ordered Hf0.5Zr0.5O2 (space group Pc, #7), silicon-on-hafnium substitution neighboring a tungsten-on-hafnium substitution, polar orthorhombic phase, Hf and Zr in alternate (001) planes, charge -1, spin 3/2, about C1 symmetry, nucleus: Zr with 7 O at 2.05 to 2.28 Å, 3.42 Å from the atom with the most spin; DD-PBE0 on HSE06 geometries (remark: hardly checked against measurements for such a metal; the isotropic part lacks core polarization); ⁹¹Zr anisotropic hyperfine coupling constant b (A∥ = a + 2b): -0.29 MHz